DFT results

- gaseous CF2=C=CF2, name: tetrafluoroallene: ωB97M-V//ωB97X-D3(BJ) (remark: not checked against measurements) anion vertical electron detachment energy (VEDE) 1.88 eV